DFT results

We ran r²SCAN on AlZnRhIr (F-43m, cubic) ((110) biaxial strain, ε = -2.4%) and found that its lowest zone-center optical phonon frequency (negative if imaginary) is 179.6 cm-1.
We ran GGA-PBEsol on Mn4TiSc (F-43m, cubic) and found that its net magnetization is 0.25 μ_B/atom.
When ZnHg3S4 (I-42m, tetragonal) is calculated with r²SCAN, the formation energy is -0.41 eV/atom.
We ran r2SCAN+SOC on SnZn2Ti3 (P4/mmm, tetragonal) and found that its mean density of states in a window of roughly ±0.2 eV centred on E_F is 0.847 states/eV per atom.
We ran MS-B86bl on PtCoRuW (Pmmm, orthorhombic) (in the WRuCoNi lattice) and found that its mean density of states in a window of roughly ±0.2 eV centred on E_F is 0.524 states/eV per atom, its average Fermi velocity is 4.030 10⁵ m/s, its spin polarisation of the electronic states near the Fermi level is 13.09 % and its largest local spin magnetic moment μ_spin is 0.844 μ_B.
When Al5GaPAs5 (P3m1, trigonal) is calculated with SCAN, the average volume per atom is 22.4 Å³/atom.
We ran r²SCAN on PbZn2YMg (I-4m2, tetragonal) and found that its average volume per atom is 21.6 Å³/atom.
We ran GGA-PBEsol on YLi2RbCl6 (R-3, rhombohedral) and found that its static dielectric constant κ is 7.2.
When ScInN2 (Pmmm) is calculated with PET-OMAD-S (machine-learned potential), the formation energy is -0.94 eV/atom.
We ran HISS on L12 InPt3 ((111) biaxial strain, ε = -0.8%) (remark: without LO-TO splitting) and found that its highest-frequency Γ mode without LO–TO splitting is 197 cm-1.
We ran GGA-PBEsol on InNi2Zn (P6_3/mmc, hexagonal) and found that its average volume per atom is 13.9 Å³/atom.
We ran GGA-PBEsol on Zn3S2Se (R3m, rhombohedral) and found that its theoretical band-gap energy is 1.55 eV.
We ran HSE on InGaAlP3 (P3m1) (+0.5% biaxial strain in the (0001) plane) and found that its theoretical band-gap energy is 1.95 eV.
We ran PET-OMAD-S (machine-learned potential) on RuNb2TiN4 (Pmm2, orthorhombic) (remark: doubtful: the cell is unstable against strain in DFT) and found that its arithmetic mean of the Voigt and Reuss shear moduli is 117.5 GPa, its VRH Young's modulus is 306.8 GPa, its Poisson's ratio from the Hill-averaged bulk and shear moduli is 0.305, its longitudinal sound speed in the polycrystalline material is 7.429 km s⁻¹, its transverse wave speed c_T in a polycrystalline solid is 3.932 km s⁻¹ and its Debye temperature (elastic) is 594.3 K.
We ran DFT-LDA on Ag2Cs3Cl2Br3 (I4/mmm, tetragonal) and found that its hole effective mass m_h* harmonically averaged over directions is 1.251 m_0.
When TiZrHfN3 (P3m1, trigonal) is calculated with PBEsol+DMFT, the largest local d moment surviving at long times in the paramagnet is 0.114 μ_B, the largest unscreened (instantaneous) d-shell local moment is 1.431 μ_B and the mass enhancement factor is 1.104.
We ran r²SCAN on AuKS2 (P4/mbm, tetragonal) and found that its formation energy is -0.72 eV/atom.
We ran HSE on VTi2CN2 (Imm2, orthorhombic) and found that its formation energy is -1.37 eV/atom.
When Ca2ZnC3N6 (C2/m) (at 16 GPa) is calculated with r²SCAN, the average volume per atom is 11.0 Å³/atom.
When Mn2LaO6 (P-31m, trigonal) is calculated with SevenNet-0 (machine-learned potential), the average volume per atom is 12.6 Å³/atom.
We ran HSE on BaHOAt (C2/m, monoclinic) and found that its avg. distance from Ba to its 3 NNs is 2.635 Å.
When TiSTe (P-3m1) (-3% biaxial strain in the (0001) plane) is calculated with rVV10, the average volume per atom is 22.4 Å³/atom.
We ran r²SCAN on CuPt2Ta (Pmmm, orthorhombic) and found that its average volume per atom is 14.9 Å³/atom.
When RbGaAsH (P3m1) is calculated with GW (G0W0@HSE06), the theoretical band-gap energy is 2.25 eV.
When NiRh4 (I4/m, tetragonal) (at 10 GPa) is calculated with MACE-MPA-0 (machine-learned potential), the lowest zone-center optical phonon frequency (negative if imaginary) is 144.9 cm-1.
When GaAlY6N2 (Fm-3m, cubic) is calculated with HISS, the theoretical band-gap energy is 0.00 eV.
We ran r²SCAN on SrCaPt2Ge6 (Amm2) and found that its lowest zone-center optical phonon frequency (negative if imaginary) is 77.79 cm-1.
We ran r²SCAN on TlMgSb (P4/nmm, tetragonal) and found that its formation energy is -0.31 eV/atom.
We ran HSE on Zn4RhSc (F-43m, cubic) (-1.2% strain applied along the [001] axis) and found that its theoretical band-gap energy is 0.48 eV.
When SnPd2Ag (P4/mmm, tetragonal) is calculated with GGA-PBEsol (remark: doubtful: the cell and its end members may not have kept one structure), the excess enthalpy over a mechanical mixture of Pm-3m Pd3Sn and Pm-3m Ag3Sn is -3.378 meV per atom.
When HfNbV2C4 (P2/m) (on the lattice of HfNbTi2C4) is calculated with HSE, the theoretical band-gap energy is 0.00 eV.
We ran TASK on Zn2CdCu3O6 (P3m1, trigonal) and found that its mean density of states in a window of roughly ±0.4 eV centred on E_F is 0.420 states/eV per atom, its spin polarisation of the electronic states near the Fermi level is -79.71 % and its largest local spin magnetic moment μ_spin is 0.643 μ_B.